DFT results

With HSE06 + SOC, we obtain for hole carriers in BaCaMgTe3 (Cmcm) a thermoelectric power at room temperature and a carrier density of 1e+18 cm⁻³ of 428 uV/K, a thermoelectric power at room temperature and a carrier density of 1e+19 cm⁻³ of 241 uV/K, a thermoelectric power at room temperature and a carrier density of 1e+20 cm⁻³ of 111 uV/K and a thermoelectric power at room temperature and a carrier density of 1e+21 cm⁻³ of 36 uV/K.
Calculations on conduction electrons in BZT (barium zinc tantalum oxide) with r2SCAN + SOC yield a thermoelectric power at room temperature and a carrier density of 1e+18 cm⁻³ of -495 uV/K, a thermoelectric power at room temperature and a carrier density of 1e+19 cm⁻³ of -300 uV/K, a thermoelectric power at room temperature and a carrier density of 1e+20 cm⁻³ of -136 uV/K and a thermoelectric power at room temperature and a carrier density of 1e+21 cm⁻³ of -79 uV/K.
With HSE06 + SOC, we obtain for conduction electrons in C8H8O4Zn (P-1) a thermoelectric power at room temperature and a carrier density of 1e+18 cm⁻³ of -551 uV/K, a thermoelectric power at room temperature and a carrier density of 1e+19 cm⁻³ of -354 uV/K, a thermoelectric power at room temperature and a carrier density of 1e+20 cm⁻³ of -164 uV/K and a thermoelectric power at room temperature and a carrier density of 1e+21 cm⁻³ of -23 uV/K.
Calculations on conduction electrons in niobium(IV) bromide (C2/m) with r2SCAN + SOC (remark: The undoped crystal's own electrons and holes change the coefficient by 10 μV/K or more up to 10¹⁸ per cm³ at 900 K, and the second set's often at heavier doping and lower temperature too. Those values hang on the gap, and on giving electrons and holes the same relaxation time. r2SCAN usually makes a gap too narrow. HSE06 gives these bands a gap of 1.75 eV) yield a thermoelectric power at room temperature and a carrier density of 1e+18 cm⁻³ of -592 uV/K, a thermoelectric power at room temperature and a carrier density of 1e+19 cm⁻³ of -394 uV/K, a thermoelectric power at room temperature and a carrier density of 1e+20 cm⁻³ of -206 uV/K and a thermoelectric power at room temperature and a carrier density of 1e+21 cm⁻³ of -68 uV/K.
With HSE06 + SOC, we obtain for conduction electrons in GST225 (Cm) a thermoelectric power at room temperature and a carrier density of 1e+18 cm⁻³ of -25 uV/K, a thermoelectric power at room temperature and a carrier density of 1e+19 cm⁻³ of -37 uV/K, a thermoelectric power at room temperature and a carrier density of 1e+20 cm⁻³ of -60 uV/K and a thermoelectric power at room temperature and a carrier density of 1e+21 cm⁻³ of -14 uV/K.
With HSE06 + SOC, we obtain for conduction electrons in KSb2 (C2/m) a thermoelectric power at room temperature and a carrier density of 1e+18 cm⁻³ of -335 uV/K, a thermoelectric power at room temperature and a carrier density of 1e+19 cm⁻³ of -155 uV/K, a thermoelectric power at room temperature and a carrier density of 1e+20 cm⁻³ of -69 uV/K and a thermoelectric power at room temperature and a carrier density of 1e+21 cm⁻³ of -27 uV/K.
Calculations on conduction electrons in Mg3ZnO4 (Pm-3m) with HSE06 + SOC yield a thermoelectric power at room temperature and a carrier density of 1e+18 cm⁻³ of -340 uV/K, a thermoelectric power at room temperature and a carrier density of 1e+19 cm⁻³ of -157 uV/K and a thermoelectric power at room temperature and a carrier density of 1e+20 cm⁻³ of -43 uV/K.
With HSE06 + SOC, we obtain for conduction electrons in K5CuSb2 (R-3m) a thermoelectric power at room temperature and a carrier density of 1e+18 cm⁻³ of -290 uV/K, a thermoelectric power at room temperature and a carrier density of 1e+19 cm⁻³ of -117 uV/K and a thermoelectric power at room temperature and a carrier density of 1e+20 cm⁻³ of -40 uV/K.
With HSE06 + SOC, we obtain for conduction electrons in zinc metagermanate ilmenite a thermoelectric power at room temperature and a carrier density of 1e+18 cm⁻³ of -326 uV/K, a thermoelectric power at room temperature and a carrier density of 1e+19 cm⁻³ of -145 uV/K and a thermoelectric power at room temperature and a carrier density of 1e+20 cm⁻³ of -38 uV/K.
With HSE06 + SOC, we obtain for conduction electrons in CuInSiTe4 (I-4) a thermoelectric power at room temperature and a carrier density of 1e+18 cm⁻³ of -516 uV/K, a thermoelectric power at room temperature and a carrier density of 1e+19 cm⁻³ of -321 uV/K, a thermoelectric power at room temperature and a carrier density of 1e+20 cm⁻³ of -148 uV/K and a thermoelectric power at room temperature and a carrier density of 1e+21 cm⁻³ of -49 uV/K.
Calculations on holes in Si(CN2)2 (Pn-3m) with r2SCAN + SOC yield a thermoelectric power at room temperature and a carrier density of 1e+18 cm⁻³ of 721 uV/K, a thermoelectric power at room temperature and a carrier density of 1e+19 cm⁻³ of 522 uV/K, a thermoelectric power at room temperature and a carrier density of 1e+20 cm⁻³ of 324 uV/K and a thermoelectric power at room temperature and a carrier density of 1e+21 cm⁻³ of 129 uV/K.
Calculations on holes in AgHg2GaS4 (I-42m) with r2SCAN + SOC (remark: The undoped crystal's own electrons and holes change the coefficient by 10 μV/K or more up to 10¹⁸ per cm³ at 600 K and up to 10¹⁹ at 900 K, and the second set's often at heavier doping and lower temperature too. Those values, of which some even have their sign reversed, hang on the gap, and on giving electrons and holes the same relaxation time. r2SCAN usually makes a gap too narrow. HSE06 gives these bands a gap of 1.20 eV) yield a thermoelectric power at room temperature and a carrier density of 1e+18 cm⁻³ of 590 uV/K, a thermoelectric power at room temperature and a carrier density of 1e+19 cm⁻³ of 394 uV/K, a thermoelectric power at room temperature and a carrier density of 1e+20 cm⁻³ of 213 uV/K and a thermoelectric power at room temperature and a carrier density of 1e+21 cm⁻³ of 88 uV/K.